Compound	Space group	System	Method	Remark	Result
MgCaSrPSb	Cmc2₁	-	DFT-HSE06	-	hole conductivity effective mass (directional harmonic mean) 0.467 m_0; G_H 27.46 GPa; E_VRH 67.83 GPa; Poisson's ratio (Hill) 0.235; speed of sound (longitudinal, polycrystalline) 4.735 km s⁻¹; isotropic aggregate V_S 2.787 km s⁻¹
Co₂Si₃	P3̄m1	-	DFT (LDA)	-	calculated VBM–CBM gap 0.00 eV
NiFe3	Pmmm	-	PBEsol+DMFT	-	calculated VBM–CBM gap 0.00 eV
Ge3O4	P21/c	+1.5% uniaxial strain along [001], other dimensions held	r2SCAN+rVV10	without LO-TO splitting	highest-frequency Γ mode without LO–TO splitting 781 cm⁻¹
TlCdFBr2	P21/m	+1% biaxial strain in the (001) plane, other dimensions held	r2SCAN+rVV10	-	strain energy E_s 0.833 meV atom⁻¹; mean biaxial stress (tension positive) 0.490 GPa
CdZnHfSc	P4mm	-	rev-vdW-DF2	-	formation energy from the elements -0.21 eV atom⁻¹
GaPOSe₃	P1	-	DFT-PBEsol	-	ε(0) 9.5
Si₅C	Imm2	under an applied pressure of 6 GPa	DFT-r2SCAN	-	V/N 15.6 Å³/atom
Ga₃InN₂As₂	P3m1	-	DFT-r2SCAN	-	unit-cell edge length a 3.649 Å; c-axis lattice parameter 12.31 Å; density 5.869 g/cm³; mean NN distance 2.160 Å
monoclinic NbInO₄	-	-	vdW-DF	-	calculated lowest direct bandgap 3.347 eV
YCo2SiP	I4mm	-	r2SCAN+rVV10	-	net magnetic moment μ 0.26 μB/atom
BiSbO₄	Cmc2₁	-	DFT-PBEsol	doubtful	hole conductivity effective mass (directional harmonic mean) 1.638 m_0
SnGaKS₄	I4̄	-	PET-MAD-S 1.6 (machine-learned potential)	-	second-order elastic constant C44 9.87 GPa; Poisson's ratio (Hill) 0.281; speed of sound (longitudinal, polycrystalline) 3.475 km s⁻¹; isotropic aggregate V_S 1.917 km s⁻¹; θ_D from the mean sound velocity 208.6 K
Ba₂SH₂	P3̄m1	-	DFT-PBEsol	-	formation energy from the elements -1.17 eV atom⁻¹
AlCo₄Nb	F4̄3m	-	DFT-r2SCAN	-	V/N 11.9 Å³/atom
PtPd	I41/amd	-	DFT-HSE06	doubtful: it includes the strain energy of another functional's geometry	total energy with respect to the CuPt structure type 24.07 meV atom⁻¹
NiMo	Pmma	-	DFT-PBEsol	-	electronic density of states near the Fermi level (within about 0.2 eV) 0.893 states/eV per atom; mean magnitude of the group velocity on the Fermi surface 3.245 10⁵ m/s
In3Al2P2Sb3	R3m	on the lattice of In3Ga2P2Sb3	DFT-PBEsol	-	lowest ω_opt(Γ) (< 0 if imaginary) 26.71 cm⁻¹
YGaInP₃	P6₃mc	-	DFT-PBEsol	-	formation energy from the elements -0.45 eV atom⁻¹
SnIn	P4/mmm	-	DFT-HSE06	doubtful: it includes the strain energy of another functional's geometry	formation energy from the elements 0.08 eV atom⁻¹
Sn₂CdAs₂	R3̄m	-	BEEF-vdW	-	formation energy from the elements -0.05 eV atom⁻¹
MnBa₂O₂Cl₂	I4/mmm	-	DFT-HSE06	not the ground state	largest single-site spin moment (m_max) 4.355 Bohr magnetons
Ta₄Ti₃ZrSi₄	I4mm	-	optB88-vdW	-	electronic density of states near the Fermi level (within about 0.4 eV) 0.564 states/eV per atom
In₂K₃Br₅	I4/mmm	sheared by +2.25% between the [110] and [001] axes	DFT-PBEsol	-	lowest ω_opt(Γ) (< 0 if imaginary) 14.70 cm⁻¹